Compound & Case & Functional & Remark & Energy of the conduction valley at K relative to the valley between Γ and K (undoped host) [eV] & Change on doping in the energy of the conduction valley at K relative to the valley between Γ and K [eV] \\
\hline
2H-MoS$_2$ (space group P63/mmc) with Nb replacing 3.12% of the Mo atoms (5.8×10²⁰ cm⁻³) & bulk layered crystal, periodic array of neutral dopants, at the undoped r2SCAN+rVV10 lattice, no spin-orbit coupling & HSE06 on r2SCAN+rVV10 geometries & not checked against measurements & -0.001 & 0.013 \\